1. Na₄SbVAs₄ [I222]: GGA-PBE lattice parameter a 6.584 Å, b-axis length 6.996 Å, c-axis lattice parameter 12.02 Å, density 3.385 g/cm^3, average nearest-neighbor distance 2.659 Å
2. WTiO₄ [Cmmm], +1.5% uniaxial strain parallel to [100]: GGA-PBE lattice parameter a 6.785 Å, b-axis length 6.933 Å, c-axis lattice parameter 2.855 Å, density 7.311 g/cm^3, average nearest-neighbor distance 2.002 Å, shortest bond length from W to its first coordination sphere 1.990 Å